Calculated properties

Calculations on the ligand transfer F* + AlCl(CH3)2 → Cl* + AlF(CH3)2, which hands Cl to a top Ga atom (originally bonded to 3 F and 2 O; already with 1 Cl in place of as many F) on fluorinated β-Ga2O3(010), with 11.6 F per nm² (1.37 nm² cell) with ωB97M-V//r²SCAN+rVV10 (remark: r2SCAN+rVV10 missed its lab check on barriers; a higher saddle may lie on the way; other bonds change too; the surface is metastable, as it has a lower form) yield a reverse barrier height referenced to the adsorbed products of 0.33 eV.
Calculations on the Ruddlesden-Popper form of Ba3Zr2O7 ((001) film at -2% biaxial strain, space group Ccce, the ideal Ruddlesden-Popper cell's axes a ≤ b) with PBEsol on r²SCAN+rVV10 geometries (remark: not checked against measurements) yield an average oxygen Born charge along a of -2.87 e, an average Born dynamical charge of O along b of -2.87 e and a mean oxygen Born dynamical charge along c of -2.77 e.
With r²SCAN with HSE06 band edges + a polaron self-interaction correction, we obtain for an Er_{Si} center in disilicon dinitride oxide (space group No. 36) (remark: such peaks were too low in GaN; this method missed its lab check on levels) a PL peak position for radiative electron capture by the 0 charge state of 3.79 eV.
Calculations on an isolated system of one neutral copper atom and one neutral molybdenum atom (lowest state identified, spin-unrestricted SCF) with scalar-relativistic ωB97M-V (remark: unlike r2SCAN's) yield a net unpaired electron count at an internuclear distance of 0.5 Å of 1.
With r²SCAN on HSE06 geometries, we obtain for a P_{N} center in beta-trisilicon tetranitride (charge -1, spin 1/2, on the N site with 3 Si at a mean 1.74 Å, about C1 symmetry, nucleus: N with 3 Si at 1.70 to 1.75 Å, 1.75 Å from the atom with the most spin) (remark: this charge is never the stable one) a spin density integrated over the atom's Voronoi cell of 0.095 electrons.
Calculations on a V_{O}-Li_{Zn} pair in indium gallium zinc oxide (space group No. 10) (ordered-cation model, O site with local environment In×3, Zn×1, mean 2.12 Å, N↑ − N↓ equivalent to 1 μB at q = 0 and 0 μB at q = -1) with DD-r²SCAN (remark: one charge is never the lowest (negative U); such values missed their lab check) yield a vertical defect-to-conduction-band transition energy, initial charge -1 of 1.62 eV and a vertical photoluminescence energy for hole capture at charge -1 of 2.46 eV.
Calculations on an adsorbed Al atom on P21/m AuAl(001) with Al termination (cut: ideal, termination: lowest energy, cell angle β: 92°) with r²SCAN + transition-state theory with r²SCAN vibrations (remark: this method missed its lab check on pure metals' adatoms; its lowest form is Al on Au's site plus Au adatom; may include the magnetism of the slab's underside; this ideal face wouldn't be stable in equilibrium) yield a log10 of the surface-defect hopping diffusivity in cm²/s at 300 °C, parallel to [010] of -5.6.
With LDA on r²SCAN+rVV10 geometries, we obtain for a free-standing (001) slab of antipolar orthorhombic (Pbca) ZrO2 with 2 cation layers (indices based on a 10.1 × 5.3 × 5.1 Å unit cell, bare surfaces) (remark: not checked against measurements) an energy of the parent bulk crystal relative to the bulk monoclinic (P21/c) phase of 26.4 meV per cation.
With PBE0-D3(BJ)//ωB97X-D3(BJ), we obtain for dissociative ionization of gas-phase IrH3 by electron impact to give IrH2⁺ + H + 2e⁻ (remark: not checked against measurements) a thermochemical onset at 0 K of 11.84 eV.
With binary-encounter-Bethe (BEB) theory on Hartree-Fock orbitals with an ωB97M-V threshold, we obtain for gaseous Cu(CO) (name: carbonylcopper) (remark: not checked against measurements; Hartree-Fock's electronic state may differ from DFT's) a Maxwellian-averaged ionization rate coefficient at an electron temperature of 2 eV of 9e-16 m³/s, a Maxwellian-averaged ionization rate coefficient at an electron temperature of 3 eV of 3.7e-15 m³/s, a Maxwellian-averaged ionization rate coefficient at an electron temperature of 5 eV of 1.4e-14 m³/s and a Maxwellian-averaged ionization rate coefficient at an electron temperature of 10 eV of 4.9e-14 m³/s.
With optB88-vdW//r²SCAN+rVV10, we obtain for the reaction MoO2Cl2 → MoO2Cl* + Cl* at a full inhibitor layer of (dimethylamino)trimethylsilane (bound by SiMe3(NMe2) → SiC5H14N* + ½ H2; 2.0 per nm²) on bare (110) face of molybdenum (simulation cell cross-section 1.54 nm²) (remark: not checked against measurements; the inhibitors move aside, over an unknown barrier) a final-state energy with products adsorbed, relative to reactants at infinite separation of -4.85 eV.
With HSE06 on r²SCAN+rVV10 geometries, we obtain for polar orthorhombic (Pca21) Hf0.5Zr0.5O2 with Mg on 3.12% of the cation sites and compensating vacancies on 1.56% of the O sites ((001) film at -2% biaxial strain, one quasi-random Zr16Hf15MgO63 cell) (remark: not checked against measurements) a calculated band gap E_g (counting any defect levels) of 5.3 eV.
Calculations on an In atom (bonded to 6 O at 2.14 to 2.31 Å) in amorphous InZnO_x (In/Zn = 5/1) (pristine structure from quench run 2) with DFT-r2SCAN (remark: such values missed their lab check, which had only other elements; a learned potential made the glass; the sign means little, as η is near 1) yield a ¹¹⁵In quadrupolar coupling constant C_Q of -178 MHz and an EFG asymmetry parameter η of 0.97.
Calculations on pyrrole adsorbed on bare Cu2O(111) (non-dissociative adsorption, θ = 0.81 nm⁻²) with RPBE-D3//r²SCAN+rVV10 (remark: the surface is metastable, as it has a lower form) yield an electronic adsorption energy ΔE_ads, exothermic negative of -1.65 eV.
With harmonic transition-state theory on RPBE//rev-vdW-DF2, we obtain for the loss of one Cl atom from adsorbed Hf(NH2)Cl4 to the Hf/N-terminated HfN(100) surface, leaving Hf(NH2)Cl3* and Cl* (remark: the program warned about an electronic state) a log10 of the rate constant of the forward reaction in s⁻¹ at 200 °C of 5.1, a log10 of the rate constant of the forward reaction in s⁻¹ at 300 °C of 6.4, a log10 of the rate constant of the forward reaction in s⁻¹ at 400 °C of 7.4 and a log10 of the reverse rate coefficient in s⁻¹ per surface site at 300 °C, for unit coverages of the reacting species of 3.0.
Calculations on cyclo[C(CHCH3)CHCHCHCH]/RuAl(100) adsorption system (Al-terminated surface) with r²SCAN+rVV10//rev-vdW-DF2 (remark: the same calculation in rev-vdW-DF2 missed its lab check on binding energies) yield a harmonic ΔG_ads at 200 °C, 10 Pa of -1.22 eV, a harmonic ΔG_ads at 300 °C, 10 Pa of -0.93 eV and a harmonic ΔG_ads at 400 °C, 10 Pa of -0.64 eV.